Computed values

[PET-OMat-S (machine-learned potential)] Rh-Co-Ni compound RhCo2Ni (P3m1): average volume per atom = 11.8 Å³/atom